Within r²SCAN, LiGaTiS$_{4}$ (I$\bar{4}$) is found to have an electronic permittivity by r2SCAN of 5.47.